crystal & symmetry & case & functional & remark & result \\
\hline
dried amorphous SiO2 surface with strained, exposed Si and a free OH density of 1.4 nm⁻² & - & C atom (bonded to H and 2 C; C-C 1.37 to 1.44 Å) of intact adsorbed pyrrole, coverage = 0.69/nm2 & r2SCAN on r2SCAN+rVV10 geometries & one small patch, and a learned potential made the glass; the surface is metastable, as it has a lower form; less sure, as electrons probably drifted into a level that the hole pulls down & Bader charge of C (with the core hole, counting its charge) -1.18 e; adsorbate's gain of Bader electrons with the core hole (which overstates the charge transfer) 0.15 \\
amorphous phase of In-Ga-Zn-O with 3:1:1 cation stoichiometry & - & In atom (bonded to 6 O; 3.89 Å from the defect) at an O vacancy holding one H (charge -1; as H on metal; the missing O was bonded to 3 In and 1 Ga; nearest metals Ga at 1.4 Å, In at 2.0 Å, In at 2.5 Å, In at 3.6 Å and Ga at 3.9 Å) & DFT (r2SCAN) & such values missed their lab check, which had only other elements; a learned potential made the glass; metals trap two of the electrons, and in HSE06 such forms are almost never as stable as charge +1 & quadrupole coupling C_Q of ¹¹⁵In 163 MHz; field-gradient asymmetry η 0.78 \\
monoclinic HfO2 & P21/c & hafnium vacancy, charge -3, spin 1/2, about C1 symmetry, nucleus: Hf with 7 O at 1.91 to 2.30 Å, 2.09 Å from the atom with the most spin & hybrid DFT (HSE06) & this charge is never the stable one & net spin on the atom (in its Voronoi cell) -0.012 electrons; net s spin on the atom (in its PAW sphere) -0.001 electrons; net d spin on the atom (in its PAW sphere) -0.012 electrons \\
clean W(110) & - & one impact of a neutral 25 eV Ar atom, normal impact on a slab at 0 K, aimed 0.1 Å away from the topmost W, with a top W atom 0.10 Å off the incident axis and another W, 2.1 Å deep, 1.48 Å off it, signed depth from the topmost host atom, negative outward & r2SCAN molecular dynamics & one trajectory, not a mean & distance from the projectile to its nearest atom (at 1.2 fs) 4.27 Å; distance from the projectile to its nearest atom (at 7.1 fs) 3.62 Å; distance from the projectile to its nearest atom (at 13 fs) 2.97 Å; distance from the projectile to its nearest atom (at 19 fs) 2.32 Å; distance from the projectile to its nearest atom (at 25.3 fs) 1.70 Å; distance from the projectile to its nearest atom (at 29.6 fs) 1.51 Å \\
a-In-Ga-O (cation ratio In:Ga = 1:1) & - & Ga atom (bonded to 5 O; 3.86 Å from the defect) at an O vacancy (charge 0; the missing O was bonded to 3 In; nearest metals In at 1.7 Å, In at 1.9 Å, In at 2.6 Å, Ga at 3.4 Å and Ga at 3.5 Å) & DFT (r2SCAN) & such values missed their lab check; a learned potential made the glass & quadrupole coupling C_Q of ⁷¹Ga 18.8 MHz; field-gradient asymmetry η 0.49 \\
otherwise H-covered Si(111) & - & band of the symmetric Si-H stretch of SiH3 bonded to Si (one mode per cell) at the reacting site after the step SiH4(g) → SiH3* + H* (at two neighbouring top atoms (bare Si and bare Si)), 1.2 nm² cell & r2SCAN+rVV10 & the product may have lower forms & mean length of the stretching bonds 1.485 Å; Cartesian force constant between the bond's two atoms (along the bond) 16.6 eV/Å² \\
LiF(100) & - & ligand transfer F* + Al(CH3)3 → CH3* + AlF(CH3)2, which hands CH3 to a top Li atom (originally bonded to 5 F), periodic surface cell, 1.18 nm² in area & RPBE//r2SCAN+rVV10 & r2SCAN+rVV10 missed its lab check on barriers; a lower path may exist; no saddle was found; the ligand ends on another atom & activation barrier (from the adsorbed state) 1.73 eV \\
Σ51 (117)[1-10] symmetric tilt grain boundary in fcc Ir & - & - & PBEsol + Landauer transport & the same calculation in r2SCAN missed its lab check & specific resistance 0.591 fΩ m²; mean electron reflection probability 54.8 %; Landauer conductance per area 0.9265 ×10¹⁵ S/m² \\
an O vacancy in amorphous Ga-Zn oxide (Ga:Zn = 1:2) & - & 28 sampled sites that can trap electrons, Fermi level at the conduction band minimum & HISS & a learned potential made the glass; not checked against measurements & share of sites whose stable charge is 0 100 % \\
non-crystalline InGaZnO4 & - & O atom (bonded to 2 In and 1 Zn; 3.27 Å from the defect) at an O vacancy holding one H (charge -1; as H on metal; the missing O was bonded to 2 Ga and 2 Zn; nearest metals Zn at 2.0 Å, Ga at 2.0 Å, Zn at 2.0 Å, Ga at 2.4 Å and Zn at 3.3 Å) & DFT (r2SCAN) & such values missed their lab check; a learned potential made the glass; metals trap two of the electrons, and in HSE06 such forms are almost never as stable as charge +1 & quadrupole coupling C_Q of ¹⁷O 4.80 MHz; field-gradient asymmetry η 0.68 \\
isolated Mo adatom on clean β-Mo2N(001) & - & - & RPBE & the same calculation in r2SCAN+rVV10 missed its lab check on metal adatoms; the adatom is metastable, as it's lower once it enters or rearranges the surface & adsorption energy from the free atom (negative if bound) -3.282 eV \\
Si44N62H26 model of a-SiN:H with 20% hydrogen content & - & reaction Si-H + HF → Si-F + H2 of one molecule with one Si-H bond, attack at Si bearing 1 H and 3 N, leaving H attached to 1 Si, one 1.49 Å bond chosen as representative & rev-vdW-DF2 on r2SCAN+rVV10 geometries & the same calculation in r2SCAN+rVV10 missed its lab check on reaction energies; the glass is a bond-switching model & reaction energy (from the free gas and the empty glass, with the by-product removed to the gas, negative if favourable) -1.45 eV \\
SiBCN (amorphous, 8 at% H, model formula Si28B24N54C8H10) & - & one Ne atom, min.-energy site, 1 cell, d(center–nearest atom) = 2.47 Å in pristine glass, min. contact d(Ne···H) = 2.49 Å & rev-vdW-DF2 on r2SCAN+rVV10 geometries & not checked against measurements; the glass is a bond-switching model & solution energy (from the free gas, negative if bound) -0.12 eV \\
amorphous In-Ga-Zn oxide (In:Ga:Zn = 10:1:1) & - & O atom (bonded to 3 In; to 4 In without the defect; 3.80 Å from the defect) at an O vacancy (charge +2; the missing O was bonded to 3 In; nearest metals In at 2.3 Å, In at 2.3 Å, In at 2.5 Å, In at 3.1 Å and In at 3.2 Å) & DFT (r2SCAN) & such values missed their lab check; a learned potential made the glass; the sign means little, as η is near 1 & quadrupole coupling C_Q of ¹⁷O 4.23 MHz; field-gradient asymmetry η 0.97 \\
clean Ru(0001) & - & surface Ru atom (bonded to 9 Ru, and to Ti of the adsorbate; 0.1 Å below the adsorbate-free surface's top heavy atom) beside intact adsorbed TiCl4, coverage = 0.99/nm2 & r2SCAN ΔSCF on r2SCAN+rVV10 geometries & its lab check passed, but had no case like this & core-level Ru 3d5/2 binding energy (from the Fermi level, calibrated to one measured line) 279.52 eV; core-level Ru 3d5/2 binding-energy shift (relative to the substrate's own line) -0.47 eV; initial-state part of the Ru 3d5/2 shift (relative to the substrate's own line) -0.71 eV; final-state (screening) part of the Ru 3d5/2 shift (relative to the substrate's own line) 0.24 eV \\
hydroxylated monoclinic ZrO2(-111), with 4.5 bridging OH per nm² & - & Hf atom (in C6H18HfN3; bonded to 3 N, and to 2 O of the surface) of the adsorbed product of the step O-H* + Hf(NMe2)4 → O-Hf(NMe2)3* + HNMe2, coverage 0.75 per nm² & r2SCAN ΔSCF on r2SCAN+rVV10 geometries & its lab check passed, but had no case like this; its calibration, in a metal, may not carry over; the product may have lower forms; less sure for a transition metal in a compound & core-level Hf 4f7/2 binding energy (from the vacuum level of the adsorbate-free surface, calibrated to one measured line) 20.10 eV \\